Simulation summary

crystal  symmetry  case  method  remark  result
tetragonal RhIn4  P4/mmm, no. 123  -  TASK  -  D(E) averaged from about 0.2 eV below to about 0.2 eV above E_F 0.460 states/eV per atom
MoCr  -  (010) film, about 11 Å thick ({110} on the underlying cubic axes), with Ta for the outermost Cr  SOGGA  -  D(E) averaged from about 0.2 eV below to about 0.2 eV above E_F 0.853 states/eV per atom
layered perovskite Sr2RuO4  -  (100) surface, 7.7 Å thick layer  HSE  -  D(E) averaged from about 0.2 eV below to about 0.2 eV above E_F 0.355 states/eV per atom
tetragonal Pd3Sn  I4/mmm, no. 139  (100) surface, 4.1 Å thick layer  GGA-PBEsol  -  D(E) averaged from about 0.2 eV below to about 0.2 eV above E_F 0.609 states/eV per atom
monoclinic AuZn5  P2_1/m, no. 11  (010) surface, 12.0 Å thick layer  AM05  doubtful  D(E) averaged from about 0.2 eV below to about 0.2 eV above E_F 0.261 states/eV per atom
hexagonal Hf4SbAsP2  P-6m2, no. 187  (11-20) surface, 7.4 Å thick layer  rev-vdW-DF2  -  D(E) averaged from about 0.2 eV below to about 0.2 eV above E_F 0.601 states/eV per atom
tetragonal Mg4Ga2N  I4_1/amd, no. 141  (110) surface, 4.5 Å thick layer  LDA  doubtful  D(E) averaged from about 0.2 eV below to about 0.2 eV above E_F 0.285 states/eV per atom
tetragonal MgGa2Al2  I4/mmm, no. 139  (100) surface, 8.2 Å thick layer  r2SCAN+SOC  doubtful  D(E) averaged from about 0.2 eV below to about 0.2 eV above E_F 0.329 states/eV per atom
tetragonal CoGaGe  P4/nmm, no. 129  (100) surface, 3.9 Å thick layer  LDA  -  D(E) averaged from about 0.2 eV below to about 0.2 eV above E_F 1.102 states/eV per atom
hexagonal Zr4AlC2Sb  P-6m2, no. 187  -  HSE  -  D(E) averaged from about 0.2 eV below to about 0.2 eV above E_F 0.310 states/eV per atom
hexagonal Sc3Ru3BP2  P-62m, no. 189  (10-10) surface, 22.6 Å thick layer  HSE  -  D(E) averaged from about 0.2 eV below to about 0.2 eV above E_F 0.237 states/eV per atom
Y2Hf2Ir3  R-3m  (10-11) surface, 11.7 Å film  GGA-PBEsol  -  D(E) averaged from about 0.2 eV below to about 0.2 eV above E_F 0.614 states/eV per atom
monoclinic Zr6MoAg  C2/m, no. 12  (100) surface, 9.3 Å thick layer  HSE  -  D(E) averaged from about 0.2 eV below to about 0.2 eV above E_F 0.729 states/eV per atom
hexagonal MgZnIn  P-6m2, no. 187  (11-20) surface, 6.9 Å thick layer  r2SCAN+SOC  doubtful  D(E) averaged from about 0.2 eV below to about 0.2 eV above E_F 0.424 states/eV per atom
cubic VRu3  Pm-3m, no. 221  (111) surface, 10.8 Å thick layer  GGA-PBEsol  -  D(E) averaged from about 0.2 eV below to about 0.2 eV above E_F 1.221 states/eV per atom
tetragonal Np2Pt2In  P4/mbm, no. 127  (100) surface, 7.6 Å thick layer  r2SCAN+SOC  -  D(E) averaged from about 0.2 eV below to about 0.2 eV above E_F 0.827 states/eV per atom; max. atomic spin moment m_s 3.918 Bohr magnetons; maximum absolute local orbital moment 1.422 Bohr magnetons
C40 NbSi2  P6422  (11-20) surface, 4.0 Å film  r²SCAN  -  D(E) averaged from about 0.2 eV below to about 0.2 eV above E_F 0.549 states/eV per atom
tetragonal MgLaCu2Al  I-4m2, no. 119  (100) surface, 6.2 Å thick layer  HSEsol  doubtful  D(E) averaged from about 0.2 eV below to about 0.2 eV above E_F 0.730 states/eV per atom
trigonal AuPd2InSn2  P-3m1, no. 164  -  optPBE-vdW  -  D(E) averaged from about 0.2 eV below to about 0.2 eV above E_F 0.396 states/eV per atom
Sc3Zn2In  P4/mmm  (110) surface, 11.7 Å film  r2SCAN+SOC  -  D(E) averaged from about 0.2 eV below to about 0.2 eV above E_F 0.871 states/eV per atom
cubic PdIn  P2_13, no. 198  (001) surface, 10.4 Å thick layer  r²SCAN  doubtful  D(E) averaged from about 0.2 eV below to about 0.2 eV above E_F 0.323 states/eV per atom
Nb5W3  P4/mmm  (110) surface, 9.1 Å film  GGA-PBEsol  -  D(E) averaged from about 0.2 eV below to about 0.2 eV above E_F 0.968 states/eV per atom
Pt4Ni3Ga  I4/mmm  (100) surface, 5.8 Å film  GGA-PBEsol  -  D(E) averaged from about 0.2 eV below to about 0.2 eV above E_F 1.439 states/eV per atom; spin polarisation in the vicinity of the Fermi level -39.51 %; max. atomic spin moment m_s 0.666 Bohr magnetons
tetragonal Au2Sn  I4/mmm, no. 139  (101) surface, 17.0 Å thick layer  LDA  -  D(E) averaged from about 0.2 eV below to about 0.2 eV above E_F 0.343 states/eV per atom